{"formula": "IrCa3", "sg": "Pnma", "xc": "r2SCAN", "electron occupation of the 5d subshell per iridium atom": 8.9, "DOS-weighted average of E − EF over occupied Ir 5d states [eV]": -1.93}
{"formula": "Ta2K3AsS11", "sg": "Cc", "xc": "r2SCAN", "conduction-band effective mass [m0]": 2.10}
{"formula": "YCrO4", "sg": "P21/c", "xc": "r2SCAN+U", "formation energy relative to the convex hull [meV per atom]": 59, "mass per unit volume [g/cc]": 4.63}
{"formula": "SnMoNb2", "sg": "P42/mmc", "xc": "r2SCAN", "average partial charge on niobium by Bader partitioning [e]": 0.46, "average partial charge on molybdenum by Bader partitioning [e]": -0.17, "average partial charge on tin by Bader partitioning [e]": -0.74}
{"formula": "KNpGeO5", "sg": "C2/c", "xc": "r2SCAN", "valence-band separation Ev1 − Ev2 within the VBM spin channel [eV]": 0.00}
{"formula": "C18H34B2FeN2", "sg": "P-1", "xc": "r2SCAN+rVV10", "me* at 6° from c [m0]": 1.9, "effective electron mass at 23° to the [111] direction [m0]": 5.9, "me* (24° from [100]) [m0]": 16}
{"formula": "CoAg2CaF6", "sg": "P21/c", "xc": "HSE06", "size of the largest magnetic moment inside any cobalt atomic sphere [μB]": 2.66}
{"formula": "BiHoRb2Se4", "sg": "P2/m", "xc": "HSE06", "remark": "4f levels left out", "calculated Eg [eV]": 2.43}
{"formula": "Sn4AuAs3", "sg": "R3m", "xc": "r2SCAN+rVV10", "average Bader volume of Au [Å^3]": 31.1, "average Bader volume of Sn [Å^3]": 28.2, "average Bader volume of As [Å^3]": 32.5}
{"formula": "InAu2La2", "sg": "P4/mbm", "xc": "r2SCAN", "ε1 at 633 nm": -5.4, "imaginary part of the dielectric constant at a wavelength of 633 nm": 17}
{"formula": "Nb2MnSrN4", "sg": "Cmcm", "xc": "r2SCAN", "Sr 4d partial density of states at the Fermi level per eV per Sr atom": 0.013, "Mn 3d partial density of states at the Fermi level per eV per Mn atom": 0.12, "Nb 4d partial density of states at the Fermi level per eV per Nb atom": 0.22, "N 2p partial density of states at the Fermi level per eV per N atom": 0.037}
{"formula": "Ni2YLaGe4", "sg": "Amm2", "xc": "r2SCAN", "Ni–Ge nearest-neighbor distance [Å]": 2.28, "Y–Ge nearest-neighbor distance [Å]": 3.13, "La–Ge nearest-neighbor distance [Å]": 3.18}
{"formula": "Ba4AsOTe", "sg": "Cmcm", "xc": "r2SCAN+rVV10", "electronic density of states N(EF) with SO coupling [per eV per atom]": 0.58}
{"formula": "SnIn2Rh2", "sg": "P-3m1", "xc": "r2SCAN", "V/N [Å^3/atom]": 19.1}
{"formula": "Ba4P", "sg": "Fdd2", "xc": "r2SCAN+rVV10", "principal EFG component Vzz at the P site [×10²¹ V/m²]": -0.72, "P quadrupolar asymmetry parameter ηQ": 0.45}
{"formula": "Fe3O5B ludwigite", "sg": "Pbam", "xc": "r2SCAN+U", "hydrostatic pressure coefficient of the energy gap [meV/GPa]": -6.3, "calculated band-gap deformation potential dE_g/d ln V [eV]": 1.07, "calculated hydrostatic deformation potential of the lowest direct gap (dE/d ln V) [eV]": 1.07, "d(log moment)/d(log volume)": 0.09, "bulk modulus (K) [GPa]": 170}